Calculated properties

Within r2SCAN+rVV10, Sr2InSnN in P21/m is found to have an onset of interband transitions of 1.03 eV, a solar absorptance of an opaque sample of 59 %, a visible transmittance T_vis at a film thickness of 10 nm of 30 %, a hyperbolic spectral bandwidth Δ(ħω) of 0.00 eV and an avg. Im ε_inter for λ from 800 to 2500 nm of 4.9. Within r2SCAN+rVV10, InTe2 in C2/m is found to have an onset of interband transitions of 0.45 eV, a solar absorptance of an opaque sample of 57 %, a visible transmittance T_vis at a film thickness of 10 nm of 27 %, a hyperbolic spectral bandwidth Δ(ħω) of 0.00 eV and an avg. Im ε_inter for λ from 800 to 2500 nm of 9.1.